Calculated properties

K2ZnGeCl6 (R3) was studied in PET-OMat-S (machine-learned potential), where its bulk modulus B equals 8 GPa.

Within HSE06 hybrid DFT, FeNbW (Imma, No. 74) (remark: doubtful) is found to have a bulk modulus B of 196 GPa.